Crystal & Space group & System & Method & Computed band gap [eV] \\
\hline
BaMg₂Au & R3m & - & r2SCAN+SOC & 0.0 \\
VH₄O₂I₂ & C2/m & - & HSE06 hybrid DFT & 3.5 \\
InI₂ & - & (001)-oriented film, ≈11 Å thick, I → Cl substitution at the outermost I sites & HSE06 hybrid DFT & 2.8 \\
TaNb₄Ge₃ & I4/mcm & - & DFT (PBEsol) & 0.0 \\